DFT results

| Crystal | Space group | System | Functional | Remark | Result |
|---|---|---|---|---|---|
| Sr4Au5Ge3 | Cm | neutral V(Au) center (site 1 of 5), 36-atom simulation cell, with respect to the elemental phases | PBEsol | - | formation energy 1.30 eV |
| Co2PtRh12 | I4/m | - | r²SCAN | - | magnetic moment 0.50 μB per atom |
| Rh2NiAl3 | P2/m | - | r2SCAN+rVV10 | doubtful: the cells may differ in a second way, such as a distortion that only some of them made, so their differences needn't come from the stated change | density of states within about 0.4 eV of the Fermi level 0.356 states/eV per atom |
| ordered WS1.5Te0.5 | - | Bi(W) center (next to 5 S and 1 Te) in a sheet, 1 out of 12 | HISS | doubtful | electron affinity 5.23 eV |
| TiIrCuAl6 | P4mm | - | rSCAN | - | density of states within about 0.4 eV of the Fermi level 0.405 states/eV per atom |
| BaSr2Pd2(100) surface | Cmc2_1 | 8.9 Å thin film | r²SCAN | - | work function 2.49 eV |
| HfNiGe(010) surface | Pnma | 9.6 Å thin film | vdW-DF3-opt2 | - | density of states within about 0.2 eV of the Fermi level 0.716 states/eV per atom |
| SrCd2Ge2(100) surface | I4/mmm | 6.7 Å thin film | r²SCAN | - | work function 3.96 eV |